DFT results

Within r2SCAN+rVV10, demicheleite-(Br) (bismuth sulfobromide) is found to have a density of 6.50 g/cm³, an energy above competing phases of -41 meV/atom and a cohesive energy of 3.02 eV/atom. Experimentally, it has a density of 6.83 g/cm³ (298 K, X-ray).

Si4BC5 (I-4) was studied in r2SCAN, where its density equals 3.16 g/cm³, its cohesive energy equals 6.36 eV/atom and its states at Fermi level equals 0.231 per eV per atom.

Within r2SCAN+rVV10, Tl2(IO3)I (C2/m) is found to have a density of 7.12 g/cm³, an energy above competing phases of 33 meV/atom and a cohesive energy of 2.92 eV/atom.

Within r2SCAN+rVV10, Tl4SnSe3 (I4/mcm) is found to have a density of 8.77 g/cm³, a cohesive energy of 3.03 eV/atom and a states at Fermi level of 0.00 per eV per atom. As measured, Tl4SnSe3 (tetragonal, P4/ncc) has a density of 8.25 g/cm³ (experimental density).

BaBPO5 (P3121) was studied in r2SCAN, where its density equals 4.18 g/cm³, its energy above competing phases equals -24 meV/atom and its cohesive energy equals 6.13 eV/atom.

LiCuZrI6 (P3) was studied in r2SCAN+D4, where its density equals 4.83 g/cm³ and its energy above competing phases equals 22 meV/atom.

Mg(ClO2)2 (P-1) was studied in r2SCAN+rVV10, where its density equals 2.67 g/cm³, its energy above competing phases equals 247 meV/atom and its cohesive energy equals 3.01 eV/atom.

zeta-vanadium pentoxide was studied in r2SCAN, where its density equals 3.46 g/cm³, its energy above competing phases equals 32 meV/atom and its cohesive energy equals 5.81 eV/atom. Experimentally, V2O5 (Pmmn) has a cohesive energy of 5.68 eV per atom (atomization enthalpy at 298 K, from measured heats, thermochemical cycle). Experimentally, V2O5 (shcherbinaite, Pmmn) has a density of 3.36 g/cm³ (synthetic).

PbInBSe4 (I-4) was studied in r2SCAN+rVV10, where its density equals 6.32 g/cm³ and its cohesive energy equals 3.73 eV/atom.

NbSb (P63/mmc) was studied in r2SCAN, where its density equals 8.42 g/cm³, its energy above competing phases equals 157 meV/atom, its cohesive energy equals 4.69 eV/atom and its states at Fermi level equals 0.42 per eV per atom.

MoCrP2 (Imm2) was studied in r2SCAN, where its density equals 6.41 g/cm³, its cohesive energy equals 4.48 eV/atom and its states at Fermi level equals 0.466 per eV per atom.

Within r2SCAN, Cs2TaSbO6 (P21/m) is found to have a density of 5.43 g/cm³, an energy above competing phases of 54 meV/atom and a cohesive energy of 5.12 eV/atom.

Within r2SCAN, Au5Cd (P3112) (treated as non-magnetic) is found to have a density of 17.00 g/cm³, a cohesive energy of 3.13 eV/atom and a states at Fermi level of 0.269 per eV per atom.

BiGeI (R-3m) was studied in rev-vdW-DF2, where its density equals 5.83 g/cm³, its energy above competing phases equals 160 meV/atom and its states at Fermi level equals 0.07 per eV per atom.

Within r2SCAN, ScTiCN (R3m) is found to have a density of 4.56 g/cm³, an energy above competing phases of 140 meV/atom, a cohesive energy of 6.72 eV/atom and a states at Fermi level of 0.09 per eV per atom.

Within r2SCAN+U, Li2NiF6 (P312) is found to have a density of 3.44 g/cm³ and an energy above competing phases of 19 meV/atom.

wurtsalt ZnZrN2 (P3m1) was studied in r2SCAN+D4, where its density equals 6.29 g/cm³ and its energy above competing phases equals -54 meV/atom.

Within r2SCAN, K2Li2HfTe4 (C2/m) is found to have a density of 4.78 g/cm³, an energy above competing phases of 2 meV/atom and a cohesive energy of 3.45 eV/atom.

Pt2BiSb (P-6m2) was studied in r2SCAN, where its density equals 13.61 g/cm³, its energy above competing phases equals 22 meV/atom, its cohesive energy equals 4.39 eV/atom and its states at Fermi level equals 0.46 per eV per atom.

Within r2SCAN, YRh2Zn (P4/mmm) is found to have a density of 9.19 g/cm³, an energy above competing phases of 14 meV/atom, a cohesive energy of 4.79 eV/atom and a states at Fermi level of 0.38 per eV per atom.

Within r2SCAN, HfMnB4 (Cmmm) is found to have a density of 8.76 g/cm³, a cohesive energy of 6.39 eV/atom and a states at Fermi level of 0.191 per eV per atom.

Within r2SCAN, bismuth phosphide (Cmc21) is found to have a density of 7.20 g/cm³, an energy above competing phases of 118 meV/atom and a cohesive energy of 2.72 eV/atom.

Within r2SCAN, MgNb2MoH4 (P4/mmm) is found to have a density of 6.22 g/cm³, an energy above competing phases of 74 meV/atom, a cohesive energy of 3.88 eV/atom and a states at Fermi level of 0.22 per eV per atom.

CaPb2WO6 (R3) was studied in r2SCAN+rVV10, where its density equals 8.60 g/cm³, its energy above competing phases equals 32 meV/atom and its cohesive energy equals 5.61 eV/atom.